Simulation summary

## gas-phase dissociative ionization e⁻ + Sc(NMe2)2(OH) → Sc(NMe2)2 + OH⁺ + 2 e⁻
ωB97M-V//ωB97X-D3(BJ) results
remark: not checked against measurements
reaction threshold energy from thermochemistry at 0 K: 18.58 eV